Relaxed structures from a DFT study of randomly placed In atoms on Al sites in Al3Sc (Pm-3m); 25.0 per 100 lattice sites, or 33% of the Al sites

They can include metastable forms, forms that only their symmetry keeps from distorting, and reference structures, such as a clean host or a free molecule. Many lattices were held, and may come from another functional. Learned potentials proposed many of the starting structures, and made any amorphous part.

A periodic cell (104 Al, 52 In and 52 Sc atoms), relaxed in PBEsol with the lattice free:
208
Lattice="-0.0078 8.4208 -12.6419 -0.0012 12.6358 8.4309 16.8249 -0.0058 0.0066" pbc="T T T"
Sc 4.225 8.439 -12.56
Sc 16.766 8.425 -12.593
Sc 12.651 8.483 -12.576
Al 6.271 8.422 -10.54
Al 10.576 8.531 -10.508
Al 14.699 8.463 -10.513
Al 4.135 10.52 -10.517
Al 8.436 10.455 -10.547
Al 12.698 10.5 -10.508
Al 16.765 10.518 -10.486
Al 2.082 8.48 -10.445
Al 2.096 6.329 -8.501
Sc 4.164 8.404 -8.469
Sc 8.441 8.401 -8.454
Sc 12.653 8.385 -8.468
Al 10.525 10.488 -8.467
Al 14.75 10.493 -8.493
Al 2.079 10.556 -8.474
Sc 0.027 12.611 -8.455
Al 6.274 6.332 -8.397
Al 10.587 6.291 -8.447
Al 14.682 6.297 -8.364
Sc 16.785 8.445 -8.408
In 6.265 10.529 -8.443
Sc 4.107 12.622 -8.396
Sc 8.46 12.624 -8.373
Sc 12.619 12.622 -8.415
Al 2.077 14.653 -8.411
Al 14.772 14.697 -8.435
In 6.262 14.706 -8.315
Al 10.524 14.739 -8.307
In 2.037 4.284 -6.37
Al 16.702 6.303 -6.354
Al 14.734 8.336 -6.354
Al 0.053 10.531 -6.366
In 12.608 10.498 -6.363
In 14.758 12.673 -6.356
Al 6.273 4.347 -6.336
Al 10.598 4.298 -6.324
Al 8.412 6.241 -6.332
Al 4.21 6.309 -6.337
Al 12.703 6.255 -6.327
In 10.53 8.258 -6.332
In 2.085 8.402 -6.342
In 6.282 8.372 -6.292
Al 4.122 10.573 -6.302
In 8.43 10.551 -6.287
Al 2.074 12.608 -6.317
Al 10.528 12.746 -6.323
Al 0.092 14.677 -6.341
Al 4.136 14.68 -6.259
Al 8.447 14.706 -6.276
Al 12.537 14.73 -6.323
Al 10.525 16.688 -6.274
In 2.055 16.811 -6.329
In 14.757 16.817 -6.329
Al 6.248 12.639 -6.248
Al 6.278 16.742 -6.228
Sc 4.18 4.287 -4.252
Al 6.304 6.271 -4.261
Al 14.714 6.264 -4.282
Sc 16.807 8.37 -4.257
Al 6.294 14.685 -4.28
Sc 12.644 4.197 -4.23
Sc 8.477 4.25 -4.221
Sc 16.753 4.254 -4.237
Al 10.56 6.229 -4.158
Al 2.061 6.293 -4.205
Sc 8.431 8.312 -4.191
Sc 12.644 8.305 -4.217
Sc 4.161 8.417 -4.22
In 14.776 10.522 -4.228
Al 2.073 10.567 -4.212
Al 6.223 10.579 -4.225
In 10.533 10.551 -4.154
Sc 0.063 12.633 -4.187
Sc 4.155 12.608 -4.239
Sc 8.392 12.71 -4.2
Sc 12.588 12.708 -4.182
Al 2.047 14.699 -4.211
Al 10.525 14.716 -4.25
Sc -0.007 16.818 -4.157
Sc 4.187 16.811 -4.203
Sc 8.393 16.756 -4.245
Sc 12.642 16.808 -4.169
Al 6.272 19 -4.204
In 10.563 18.998 -4.17
In 14.752 14.72 -4.111
Al 14.709 18.937 -4.115
In 2.077 18.982 -4.123
Al 12.651 6.231 -2.159
Al 10.55 8.291 -2.168
Al 4.213 10.584 -2.155
In 4.152 2.1 -2.071
Al 8.51 2.11 -2.094
Al 12.637 2.142 -2.115
In 16.774 2.16 -2.104
Al 10.554 4.127 -2.144
Al 14.691 4.245 -2.13
In 6.322 4.261 -2.084
Al 2.074 4.373 -2.115
Al 16.8 6.228 -2.118
Al 4.129 6.285 -2.119
Al 8.471 6.279 -2.149
In 14.755 8.319 -2.09
In 2.057 8.389 -2.139
In 6.258 8.357 -2.141
In 8.368 10.546 -2.115
In 12.668 10.565 -2.072
Al 16.793 10.575 -2.089
Al 2.048 12.614 -2.131
Al 6.27 12.617 -2.147
Al 10.534 12.846 -2.09
Al 0.068 14.735 -2.053
In 4.119 14.699 -2.125
Al 8.413 14.71 -2.13
Al 2.078 16.796 -2.057
In 10.542 16.767 -2.079
In 6.301 16.878 -2.134
Al 4.199 18.979 -2.068
In 8.401 19.013 -2.097
Al 12.721 18.968 -2.057
Al 14.773 12.678 -2.015
Al 12.65 14.718 -2.035
Al 14.681 16.831 -2.033
In 16.747 18.949 -2.027
In 10.561 6.269 -0.109
Sc 8.423 8.379 -0.051
Al 6.209 10.555 -0.076
Sc 8.417 0.095 0.004
Al 10.567 2.081 -0.05
Sc 8.433 4.138 -0.044
Sc 12.695 4.14 -0.042
Sc 16.783 4.237 0.038
Sc 4.15 4.257 0.025
Al 14.741 6.221 -0.027
Al 2.055 6.255 0.003
Al 6.279 6.31 -0.03
Sc 4.173 8.383 -0.017
Sc 12.647 8.402 -0.005
Sc 16.795 8.367 0.003
In 10.567 10.541 0.013
In 2.055 10.557 -0.009
Sc 4.148 12.62 -0.002
Sc 8.446 12.685 -0.049
Sc 12.663 12.699 0.046
Sc 16.79 12.677 0.022
Al 2.045 14.707 0.028
Al 10.587 14.739 0.031
In 6.3 14.776 0.014
Al 14.717 14.754 0.015
Sc 12.654 16.839 0.029
Sc 16.781 16.801 0.003
Sc 4.16 16.904 0.006
Sc 8.443 16.881 0.044
In 2.054 2.118 0.075
Al 6.32 2.061 0.067
Al 14.721 2.128 0.116
Al 14.77 10.6 0.053
In 10.545 4.077 2.106
Al 14.757 4.145 2.138
In 6.287 4.204 2.071
Al 2.073 4.252 2.142
Al 16.794 6.23 2.123
Al 4.103 6.263 2.101
In 8.477 6.319 2.116
In 12.66 6.268 2.123
In 2.052 8.363 2.125
In 6.238 8.409 2.062
Al 10.587 8.4 2.136
In 14.755 8.444 2.107
Al 4.106 10.543 2.112
In 8.445 10.528 2.075
Al 12.69 10.577 2.108
Al 16.783 10.6 2.125
In 6.26 12.593 2.077
Al 2.056 12.661 2.089
Al 10.616 12.738 2.114
Al 14.718 12.661 2.106
Al 16.708 14.725 2.083
Al 4.128 14.769 2.057
In 8.547 14.794 2.122
Al 12.632 14.783 2.104
Al 14.714 16.835 2.093
Al 14.737 10.578 4.131
Al 14.695 14.782 4.113
Sc 0 8.423 4.214
Sc 4.154 8.385 4.228
Sc 12.613 8.383 4.23
Al 2.042 10.584 4.162
In 10.563 10.554 4.2
Sc 4.122 12.625 4.181
Sc 16.804 12.611 4.167
Sc 12.643 12.711 4.164
In 2.052 14.758 4.177
In 6.296 14.773 4.18
Sc 8.464 8.368 4.291
In 6.3 10.515 4.273
Sc 8.48 12.704 4.271
Al 10.594 14.775 4.262
In 12.628 10.534 6.333
Al 16.798 10.556 6.313
Al 2.021 12.554 6.303
In 14.711 12.654 6.321
Al 10.574 12.818 6.33
In 8.418 10.537 6.387
In 4.219 10.565 6.351
Al 6.348 12.734 6.393

A periodic cell (104 Al, 52 In and 52 Sc atoms), relaxed in PBEsol with the lattice free:
208
Lattice="-12.6277 -8.4233 -4.2219 -8.4145 4.2183 12.6404 -4.2132 12.6304 -8.4228" pbc="T T T"
In -12.618 6.268 -10.576
Al -14.766 4.195 -10.537
In -14.767 6.281 -8.463
Al -14.742 2.091 -8.409
Sc -12.644 4.116 -8.422
Sc -16.873 4.209 -8.413
Sc -8.377 8.44 -8.351
Sc -12.629 8.496 -8.384
Al -6.248 10.533 -8.448
In -10.499 6.281 -8.335
Al -14.759 -0.02 -6.369
Al -10.586 0.041 -6.369
Al -16.781 2.078 -6.397
Al -12.711 2.094 -6.374
Al -18.953 4.241 -6.404
Al -12.703 -2.114 -6.331
Al -14.773 4.112 -6.34
Al -10.499 4.156 -6.311
Al -16.814 6.252 -6.333
In -12.639 6.281 -6.275
In -14.744 8.484 -6.278
Al -10.493 8.474 -6.255
In -8.322 10.557 -6.279
Al -6.312 12.761 -6.296
Al -8.399 6.314 -6.242
Al -6.289 8.355 -6.249
In -4.299 10.527 -6.246
Al -14.772 -2.123 -4.382
In -18.929 2.116 -4.398
Al -14.746 2.094 -4.388
Sc -12.626 -4.211 -4.255
Al -10.581 -2.093 -4.347
Sc -16.825 -0.054 -4.326
Sc -12.661 -0.024 -4.323
Sc -8.443 0.043 -4.285
In -10.548 2.098 -4.304
Al -6.297 2.159 -4.33
Sc -16.773 4.219 -4.279
Sc -8.357 4.249 -4.264
Al -10.469 6.309 -4.297
Al -10.482 10.582 -4.271
Sc -12.702 4.216 -4.247
Sc -4.199 4.231 -4.236
In -18.931 6.289 -4.248
Al -6.268 6.3 -4.239
Al -2.123 6.317 -4.196
Sc -16.837 8.412 -4.15
Sc -12.622 8.419 -4.216
Sc -8.361 8.395 -4.211
Sc -4.203 8.386 -4.19
Sc -8.409 12.672 -4.194
Al -14.787 6.294 -4.149
Al -14.741 10.503 -4.116
Al -6.313 10.518 -4.058
Al -12.627 -6.347 -2.167
Al -10.565 -4.264 -2.173
Al -16.881 -2.162 -2.161
In -14.768 -0.1 -2.165
Al -12.762 6.325 -2.168
Al -8.238 6.302 -2.152
Al -4.216 6.303 -2.152
Al -6.283 8.346 -2.169
In -10.472 8.357 -2.17
Al -8.455 10.564 -2.179
In -14.757 -4.225 -2.127
In -6.323 -4.168 -2.091
In -12.537 -2.109 -2.145
In -8.565 -2.088 -2.133
In -18.907 0.006 -2.117
Al -10.532 0.044 -2.082
In -6.297 0.015 -2.065
In -16.742 2.134 -2.118
In -12.696 2.117 -2.115
In -8.361 2.14 -2.095
In -4.162 2.153 -2.102
In -18.937 4.192 -2.06
Al -14.741 4.311 -2.126
In -10.515 4.304 -2.144
Al -6.276 4.286 -2.139
Al -2.122 4.312 -2.128
In -21.092 6.334 -2.119
Al -16.78 6.336 -2.096
Al -14.758 8.345 -2.14
Al -18.943 8.474 -2.098
Al -16.91 10.48 -2.133
In -12.552 10.536 -2.132
Al -10.491 12.687 -2.135
Al -14.731 6.331 -0.135
Al -6.267 6.292 -0.095
Sc -16.888 8.368 -0.052
Sc -8.391 8.418 -0.067
Al -18.952 10.481 -0.123
Sc -8.491 12.628 -0.076
Al -14.73 -6.371 -0.01
Sc -16.861 -4.251 -0.01
Sc -12.631 -4.238 -0.035
Al -14.809 -2.098 0.005
Al -10.509 -2.089 -0.005
Sc -16.818 -0.023 0.046
Sc -12.635 0.008 -0.001
Sc -0.038 0.022 0.006
Al -14.73 2.121 0.022
Al -10.474 2.133 0.047
Sc -12.654 4.249 -0.003
Sc -8.336 4.2 0.024
Sc -4.227 4.236 -0.011
Sc -16.813 4.279 -0.012
In -23.19 6.319 0.032
In -10.509 6.303 0.032
Al -18.951 6.378 0.008
Sc -21.045 8.431 -0.013
Sc -12.611 8.366 -0.013
In -14.738 10.505 -0.032
Al -10.484 10.544 -0.047
Sc -12.566 12.707 0.013
Al -10.547 14.752 -0.029
Sc -8.39 0.009 0.062
Sc -4.164 0.035 0.058
Al -18.999 2.071 0.108
Al -6.277 2.135 0.135
Al -2.116 2.096 0.056
Sc -21.108 4.188 0.061
Al -6.306 -2.08 0.155
In -14.767 -4.249 2.071
Al -16.766 -2.084 2.123
In -12.7 -2.081 2.118
Al -18.995 0.026 2.091
Al -14.768 -0.035 2.118
In -10.457 -0.014 2.144
Al -6.301 0.071 2.125
Al -21.168 2.089 2.112
In -16.802 2.103 2.117
In -12.651 2.115 2.134
Al -8.344 2.149 2.113
Al -4.24 2.081 2.128
Al -6.257 4.141 2.101
Al -10.496 4.154 2.146
In -18.993 4.292 2.109
In -14.739 4.38 2.126
Al -21.094 6.347 2.14
In -8.398 6.289 2.137
Al -16.931 6.358 2.118
In -14.716 8.248 2.12
Al -18.967 8.281 2.098
In -16.874 10.49 2.091
In -12.537 10.533 2.115
In -8.534 10.527 2.138
Al -14.666 12.718 2.118
Al -10.562 12.677 2.087
Al -12.651 14.759 2.102
Al -8.298 -2.085 2.15
Al -23.153 4.145 2.171
Al -12.51 6.312 2.168
Al -10.539 8.403 2.158
In -18.948 -2.098 4.142
Sc -16.874 -4.197 4.203
Sc -16.802 -0.056 4.217
Sc -21.12 0.022 4.179
Sc -12.694 -0.031 4.243
Sc -8.337 0.046 4.192
In -19.028 2.09 4.224
Al -6.289 2.109 4.192
Al -10.431 2.153 4.152
Sc -21.117 4.245 4.23
Sc -8.38 4.166 4.222
Sc -12.62 4.287 4.227
Al -10.524 6.348 4.237
Sc -12.628 12.633 4.245
Al -14.789 -2.13 4.308
Al -14.747 2.101 4.251
Sc -16.828 4.314 4.265
Al -18.965 6.343 4.287
In -6.289 6.279 4.329
Sc -16.85 8.355 4.273
Sc -12.572 8.389 4.28
Sc -8.477 8.449 4.296
In -14.718 10.516 4.295
Al -14.705 6.361 4.362
Al -10.56 10.533 4.354
Al -18.972 -4.192 6.312
In -21.121 -2.088 6.308
Al -16.846 -2.138 6.336
Al -14.754 -0.162 6.303
Al -18.971 -0.032 6.343
In -10.491 0.079 6.285
In -16.845 2.109 6.277
In -12.657 2.136 6.276
Al -8.293 2.108 6.306
Al -4.307 2.078 6.287
Al -6.305 4.108 6.327
In -10.471 4.226 6.316
Al -14.713 4.379 6.301
Al -16.784 6.35 6.309
Al -12.631 6.375 6.339
Al -8.477 6.359 6.328
Al -10.544 8.427 6.346
Al -14.703 8.406 6.36
Al -12.568 10.526 6.381
Al -18.97 -2.132 8.403
Sc -16.898 -0.051 8.362
Sc -12.628 -0.021 8.39
In -14.741 2.129 8.357
Sc -8.403 4.171 8.421
Sc -12.587 4.282 8.405
Al -10.524 6.37 8.37
Al -10.443 2.119 8.497
Al -10.477 4.185 10.531
In -12.526 2.126 10.571

A periodic cell (104 Al, 52 In and 52 Sc atoms), relaxed in PBEsol with the lattice free:
208
Lattice="-4.2199 12.6327 0.004 0.0027 -0.0045 -16.8413 -16.861 -4.2047 0.0016" pbc="T T T"
In -14.778 -2.137 -16.762
Sc -16.839 -0.002 -16.777
Sc -12.694 0.03 -16.778
Sc -4.197 0.043 -16.83
Sc -0.018 -0.005 -16.822
Al -14.771 2.132 -16.783
In -10.555 2.183 -16.824
Sc -12.7 4.177 -16.798
In -10.523 6.25 -16.8
In -14.771 6.308 -16.78
Sc -16.844 8.422 -16.791
Sc -12.693 8.451 -16.776
Al -10.52 10.561 -16.782
Al -6.29 10.559 -16.822
Al -10.571 -2.167 -16.742
Al -2.065 2.087 -16.728
Al -2.093 -0.038 -14.77
Al -4.15 2.097 -14.757
Al -2.052 4.142 -14.757
Al -12.691 10.509 -14.764
Al -8.352 10.587 -14.76
Al -16.832 -2.119 -14.715
Al -12.702 -2.131 -14.691
Al -14.738 0.03 -14.687
In -10.568 0 -14.731
In -6.324 0.071 -14.748
Al -16.718 2.086 -14.711
Al -12.781 2.138 -14.703
Al -8.444 2.135 -14.713
In -6.351 4.119 -14.717
Al -14.767 4.17 -14.683
Al -10.556 4.243 -14.662
In -18.946 4.284 -14.743
Al -12.69 6.274 -14.663
In -4.242 6.286 -14.731
Al -16.791 6.361 -14.687
Al -18.976 8.428 -14.678
Al -14.765 8.447 -14.693
In -10.519 8.397 -14.717
In -6.34 8.473 -14.706
Al -4.281 10.606 -14.722
Al -8.445 6.264 -14.648
Sc -16.766 -0.03 -12.652
Sc -4.164 0.003 -12.653
Al -14.719 2.091 -12.668
In -2.053 2.084 -12.677
Al -14.769 6.328 -12.716
Al -6.305 10.589 -12.659
Sc -16.84 -4.18 -12.625
Al -14.746 -2.117 -12.624
In -10.559 -2.096 -12.573
Sc -12.726 -0.004 -12.586
Sc -8.45 0.028 -12.577
In -18.931 2.103 -12.633
In -10.589 2.128 -12.555
Al -6.361 2.094 -12.614
Sc -16.813 4.246 -12.627
Sc -12.664 4.238 -12.624
Sc -8.46 4.223 -12.586
Sc -4.23 4.195 -12.629
Al -10.545 6.249 -12.609
In -18.97 6.343 -12.574
Sc -16.888 8.43 -12.621
Sc -12.679 8.363 -12.634
Sc -8.386 8.378 -12.594
Sc -4.264 8.417 -12.561
In -10.559 10.524 -12.639
Al -6.352 6.326 -12.529
Al -16.74 -2.123 -10.484
Al -12.738 -2.087 -10.476
Al -14.732 -0.058 -10.508
In -6.362 -0.01 -10.463
Al -2.034 0.052 -10.456
In -16.777 2.107 -10.481
Al -12.698 2.075 -10.484
Al -8.486 2.113 -10.471
In -4.208 2.074 -10.465
In -6.34 4.229 -10.476
In -2.071 4.197 -10.46
In -14.73 4.296 -10.511
Al -10.549 4.27 -10.482
Al -16.942 6.327 -10.464
Al -12.585 6.287 -10.509
Al -8.457 6.312 -10.49
Al -4.232 6.359 -10.464
In -14.776 8.347 -10.486
Al -6.33 8.303 -10.486
In -10.558 8.394 -10.478
Al -18.94 8.514 -10.475
In -8.293 10.522 -10.473
In -4.274 10.527 -10.466
Al -8.492 -2.098 -10.422
Al -10.571 -0.014 -10.44
Al -18.977 4.198 -10.433
Al -10.568 2.115 -8.547
Sc -16.817 -4.18 -8.408
Al -14.751 -2.105 -8.415
Al -10.578 -2.129 -8.417
Sc -16.822 -0.029 -8.371
Sc -12.687 -0.01 -8.447
Sc -8.444 -0.004 -8.415
Sc -4.201 -0.011 -8.36
Al -14.73 2.042 -8.369
Sc -16.891 4.25 -8.417
Sc -12.634 4.216 -8.444
Sc -8.466 4.217 -8.438
Sc -4.179 4.242 -8.359
Al -10.54 6.313 -8.41
Al -2.13 6.312 -8.366
Al -18.959 6.368 -8.413
Al -14.762 6.354 -8.37
Al -6.323 6.376 -8.404
Sc -16.901 8.422 -8.394
Sc -12.656 8.405 -8.375
Sc -8.402 8.388 -8.373
Sc -4.232 8.391 -8.4
Al -6.352 2.088 -8.325
Al -2.035 2.106 -8.349
Al -10.542 10.501 -8.279
Al -6.305 10.47 -8.327
Al -12.749 -2.142 -6.382
Al -14.751 -0.06 -6.368
In -10.56 0.021 -6.399
Al -6.316 0.017 -6.398
Al -16.901 2.046 -6.37
Al -12.684 2.08 -6.408
Al -8.415 2.087 -6.392
Al -4.164 2.122 -6.365
In -10.545 4.221 -6.356
In -14.774 4.258 -6.359
Al -16.86 6.388 -6.354
Al -10.528 8.338 -6.362
Al -14.776 8.37 -6.382
Al -18.988 8.455 -6.36
Al -12.626 10.487 -6.411
Al -8.398 10.472 -6.355
Al -4.23 10.52 -6.358
Al -16.798 -2.082 -6.337
In -2.075 -0.012 -6.321
In -18.964 4.207 -6.325
Al -2.094 4.221 -6.33
In -6.337 4.269 -6.343
Al -4.206 6.326 -6.301
Al -12.654 6.362 -6.336
Al -8.423 6.37 -6.334
Al -6.3 8.398 -6.322
In -10.538 -2.158 -4.337
Al -14.776 -2.133 -4.32
Sc -16.867 -0.032 -4.291
Sc -12.703 -0.015 -4.283
Sc -8.401 0.013 -4.262
Sc -4.205 0.031 -4.271
Al -18.915 2.1 -4.259
In -14.772 2.105 -4.267
Al -2.093 2.137 -4.32
Sc -4.174 4.201 -4.265
Al -10.51 6.325 -4.281
Sc -16.877 8.406 -4.273
Sc -12.671 8.372 -4.307
Sc -8.381 8.385 -4.281
In -10.532 10.537 -4.348
Al -6.294 10.473 -4.288
Sc -16.834 -4.176 -4.247
In -10.552 2.133 -4.179
In -6.315 2.092 -4.231
Sc -16.861 4.232 -4.188
Sc -12.665 4.245 -4.218
Sc -8.43 4.259 -4.196
Al -6.341 6.343 -4.225
In -18.988 6.351 -4.18
Al -14.811 6.351 -4.24
Sc -4.257 8.425 -4.233
Al -16.806 -2.137 -2.152
Al -18.943 4.217 -2.153
Al -8.385 6.3 -2.196
In -4.211 6.32 -2.178
Al -6.334 8.486 -2.165
In -12.661 -2.156 -2.12
In -14.798 0.035 -2.103
In -10.566 0.024 -2.074
Al -6.313 0.056 -2.061
In -2.079 0.088 -2.139
Al -8.348 2.135 -2.087
Al -4.255 2.102 -2.103
Al -16.889 2.162 -2.127
Al -12.72 2.188 -2.068
In -2.054 4.1 -2.134
Al -14.806 4.164 -2.104
Al -6.323 4.168 -2.138
Al -10.506 4.253 -2.15
Al -16.795 6.33 -2.143
In -12.704 6.293 -2.147
Al -19.019 8.448 -2.148
Al -14.793 8.386 -2.114
In -10.511 8.382 -2.124
In -12.651 10.514 -2.078
Al -4.299 10.521 -2.138
In -8.403 10.567 -2.119
Al -6.317 2.116 -0.104
In -6.374 6.316 -0.08
In -18.954 6.372 -0.076
Sc -4.241 8.501 -0.061
Sc -8.4 0.01 0.003
In -18.923 2.102 0.002
Sc -4.202 4.113 -0.009
Sc -16.822 4.2 -0.019
Sc -8.422 4.19 -0.03
Sc -8.402 8.462 -0.003
